{"compound": "Ge-I", "system": "Ge self-interstitial, defect charge 0, lattice constants taken from experiment", "method": "r²SCAN", "remark": "such values missed their lab check; one k-point can split like atoms by about 0.3 eV", "initial-state Ge 2p core-level binding-energy shift relative to the perfect crystal, averaged over 2 atoms 6.4 Å from the defect center [eV]": -0.15}